{"formula": "low-density amorphous structure of InGaZnO4 at 5.53 grams per cubic centimetre", "case": "In atom (bonded to 5 O at 2.08 to 2.17 Å), defect-free, quenched sample 1", "xc": "LAK on r2SCAN geometries", "remark": "such values missed their lab check, which had only other elements; a learned potential made the glass", "C_Q(¹¹⁵In) [MHz]": -180}